Mg3ZnSi4N8 in P1 by DFT-PBE (remark: doubtful: it includes the strain energy of another functional's geometry) → energy of formation -1.08 eV/atom